First-principles data

L12 HfRh3(111), 9.1 Å film / GGA-PBE / DOS near EF (about ±0.2 eV) 1.040 states/eV per atom